DFT-PBEsol predicts that Au diffusion along the Rh(111)/O-terminated α-quartz SiO$_2$(0001) coincidence interface (13:4 surface unit cells, twist angle 13.9°, in-plane strain in SiO$_2$ of -1.5% and -1.5%) (remark: the same calculation in r2SCAN missed its lab check; an idealized interface) has a migration barrier of the pair of substitutional Au and a vacancy on Rh sites (along [-101]) of 2.67 eV, a migration barrier of the pair of substitutional Au and a vacancy on Rh sites (along [1-21]) of 2.67 eV, a migration barrier of the Au interstitial or interstitialcy (along [-101]) of 2.34 eV and a migration barrier of the Au interstitial or interstitialcy (along [1-21]) of 2.34 eV.